r2SCAN+rVV10 run on clean Ge(111)-2×2 adatom surface, reaction Ga(C2H5)3(g) → Ga(C2H5)2* + C2H5* (dissociative adsorption; Ga(C2H5)2 goes to the Ge rest atom and C2H5 to the Ge adatom) at an adatom and the nearest rest atom (bare Ge and bare Ge), surface cell area 1.66 nm² finished: TS distance between the Ga and Ge atoms that become bonded = 2.57 Å, TS distance between the C and Ge atoms that become bonded = 2.49 Å, transition-state interatomic distance of the Ga–C bond broken in the reaction = 2.19 Å, lower bound on ν_imag at the transition state = 307 1/cm